First-principles data

monoclinic Sc2Te (space group C2/m)
functional: r²SCAN+rVV10
enthalpy of formation: -0.73 eV per atom

triclinic AuAg31Li8F40 (space group P1)
functional: r2SCAN
enthalpy of formation: -1.53 eV per atom